r2SCAN gives a (010)-oriented Ba<sub>2</sub>N<sub>2</sub>F surface (C2/c) (film 8.2 angstroms in thickness) a γ<sub>surf</sub> of 0.6 J/m².

PET-OMAD-S (machine-learned potential) predicts that the neutral N<sub>i</sub> defect in La<sub>2</sub>RuIrP<sub>2</sub>O<sub>2</sub> (P-4m2) (pure-element reservoirs, 32-atom supercell) has a formation enthalpy of 1.3 eV.

r2SCAN gives a neutral F interstitial in HfSn3S6Se2 (C2/m) (24-atom cell, from the pure elements) a formation enthalpy of -2.0 eV.

PBEsol gives a (11-20)-oriented ordered Na<sub>0.5</sub>Li<sub>0.5</sub>BeP surface (P-3m1) (film 5.5 angstroms in thickness) a nearest-neighbor distance averaged over all atoms of 2.312 Å, a height difference between the highest and lowest nuclei in the film of 3.893 Å and a minimum nearest-neighbour distance of 2.091 Å.

r2SCAN predicts that a (100)-oriented TiCo<sub>2</sub>NiSi<sub>2</sub> surface (Pmn2<sub>1</sub>) (film 3.6 angstroms in thickness) has a γ<sub>surf</sub> of 2.2 J/m².

PBEsol gives a (010)-oriented KTlCdSnTe<sub>4</sub> surface (I222) (film 16.8 angstroms in thickness) a γ<sub>surf</sub> of 0.2 J/m².

r²SCAN+rVV10 predicts that the neutral V<sub>O</sub> defect (site 3 of 3) in Li<sub>2</sub>MnTeO<sub>6</sub> (C2) (30-atom supercell) has a total spin moment per cell of 9 Bohr magnetons and a highest spin magnetic moment among all atomic sites of 2.613 Bohr magnetons.

PBEsol gives the Te<sub>Cl</sub> defect (site 1 of 2) in CuGaCl<sub>2</sub>I<sub>2</sub> (P1) (substituted fraction x = 1/12) a total spin moment per cell of 1 Bohr magnetons and a highest spin magnetic moment among all atomic sites of 0.277 Bohr magnetons.

AM05 predicts that the Cd<sub>Cu</sub> defect (next to 6 Ag and 6 Cu) in Ag<sub>2</sub>Cu<sub>3</sub> (P4<sub>2</sub>/m) (substituted fraction x = 1/18) has a density of states N(E) averaged over approximately E<sub>F</sub> ± 0.4 eV of 0.286 states/eV per atom.

N12 predicts that a neutral Au-on-Mg antisite (11-fold site) in Mg4Au2Zn (R-3m) (28-atom cell) has a density of states N(E) averaged over approximately E<sub>F</sub> ± 0.4 eV of 0.307 states/eV per atom.

HSE12 gives Mg<sub>3</sub>Be<sub>3</sub>NiO<sub>8</sub> (C2/m) a direction-averaged hole mass m<sub>h</sub> (harmonic mean) of 1.493 mₑ and a highest Gamma-point phonon wavenumber of the calculated cell of 743.5 cm^-1.

r²SCAN+SOC predicts that the Sr<sub>Zr</sub> defect in zirconium monotelluride (ZrTe) (P-6m2) (substituted fraction x = 1/18) (remark: doubtful: it includes the strain energy of another functional's geometry) has a ΔE<sub>sub</sub> of 0.4 eV.

r2SCAN predicts that the (010) surface of Ru2AgCu3 (Amm2) (7.5 Å film) has a density of states N(E) averaged over approximately E<sub>F</sub> ± 0.2 eV of 0.798 states/eV per atom.

PBEsol+DMFT gives the (11-20) surface of Ti2RhC (R-3m) (4.4 Å film) a max. long-lived d moment (PM state) of 0.243 Bohr magnetons, a max. instantaneous d moment of 1.569 Bohr magnetons and a mass enhancement factor of 1.270.

PBEsol predicts that Co<sub>5</sub>Ag<sub>3</sub> (Cmmm) has a bulk elastic modulus of 178 GPa.

PET-MAD-S 1.6 (machine-learned potential) gives MgBePb<sub>2</sub>As<sub>4</sub> (I-4) a mean atomic volume of 26 Å^3/atom.